DFT-PBE run on 4H-ZnS (P63mc), (10-10) surface, 16.7 Å film finished: mean nearest-neighbour distance = 2.307 Å, film thickness t from the outermost nuclear positions = 15.98 Å, min. internuclear distance = 2.184 Å
DFT-PBE run on (0 0 1)-oriented ReSTe surface (#216), 15.3 Å thick layer finished: mean nearest-neighbour distance = 2.488 Å, film thickness t from the outermost nuclear positions = 13.44 Å, min. internuclear distance = 2.284 Å
DFT-PBE run on (0 1 0)-oriented SnGe₂Te₃ surface (#8), 6.5 Å thick layer finished: mean nearest-neighbour distance = 2.749 Å, film thickness t from the outermost nuclear positions = 4.250 Å, min. internuclear distance = 2.568 Å
rev-vdW-DF2 run on Sn₃PtSe₈ (#12), 2D sheet, 2 monolayers finished: mean nearest-neighbour distance = 2.621 Å, vertical height h between the lowest and highest atoms = 9.157 Å, average interlayer spacing = 5.901 Å
DFT-PBEsol run on FePd (R-3m), (11-20) surface, 9.3 Å film finished: mean nearest-neighbour distance = 2.543 Å, film thickness t from the outermost nuclear positions = 8.018 Å, min. internuclear distance = 2.419 Å
DFT-r2SCAN run on (112̄0)-oriented ordered Mg₀.₅Zn₀.₅O surface (#156), 4.9 Å thick layer finished: mean nearest-neighbour distance = 1.906 Å, film thickness t from the outermost nuclear positions = 3.274 Å, min. internuclear distance = 1.870 Å
DFT-PBEsol run on LuYOsAg (F-43m), (110) surface, 4.8 Å film finished: mean nearest-neighbour distance = 2.740 Å, film thickness t from the outermost nuclear positions = 2.736 Å, min. internuclear distance = 2.676 Å
DFT-PBEsol run on (112̄0)-oriented CSi₃ surface (#156), 10.1 Å thick layer finished: mean nearest-neighbour distance = 1.999 Å, film thickness t from the outermost nuclear positions = 9.956 Å, min. internuclear distance = 1.826 Å
DFT-PBEsol run on (1 1 1)-oriented AuCu3-type YSn₃ surface (#221), 8.1 Å thick layer finished: mean nearest-neighbour distance = 3.176 Å, film thickness t from the outermost nuclear positions = 5.558 Å, min. internuclear distance = 3.102 Å
DFT-PBEsol run on (0 0 1)-oriented zirconium disilicide surface (#63), 9.1 Å thick layer finished: mean nearest-neighbour distance = 2.528 Å, film thickness t from the outermost nuclear positions = 7.558 Å, min. internuclear distance = 2.370 Å
DFT-PBEsol run on zinc gallium sulfide, slab cut parallel to the (101) plane, thickness: approx. 9 Å, indexing: ordered cell (remark: doubtful) finished: mean nearest-neighbour distance = 2.221 Å, vertical height h between the lowest and highest atoms = 8.380 Å
DFT-PBEsol run on (101̄1)-oriented Ta₂NbC₃ surface (#189), 10.0 Å thick layer finished: mean nearest-neighbour distance = 2.077 Å, film thickness t from the outermost nuclear positions = 9.243 Å, min. internuclear distance = 1.984 Å